At the Boltzmann equation in r2SCAN level, trigonal TiLaSbO₆ (P312) shows a wave-like tunneling fraction of the lattice thermal conductivity at 300 K from the Boltzmann transport equation with r2SCAN of 5.00 %, a lattice thermal conductivity anisotropy ratio κ_max/κ_min at 300 K (BTE, r2SCAN) of 1.24, a minimum over directions of the lattice thermal conductivity κl at 300 K from r2SCAN Boltzmann transport of 4.27 W m⁻¹ K⁻¹, a mean relative spectral width of the phonon modes at 300 K from Boltzmann transport theory at the r²SCAN level of 2.00 % and a r2SCAN direction-averaged lattice thermal conductivity κL at 300 K of 4.95 W m⁻¹ K⁻¹. According to hybrid DFT (HSE06), orthorhombic diyttrium tritelluride (Fddd) has a computed direct gap Eg^dir of 1.17 eV and a computed band gap with SOC of 0.85 eV. At the DFT (r2SCAN) level, trigonal KAsTeO₆ (P312) shows a bulk modulus B0 of 66 GPa. At the DFT (r2SCAN) level, the (201) surface of Zr3Ge2 (P4/mbm) shows a surface formation energy of 1.84 J/m2.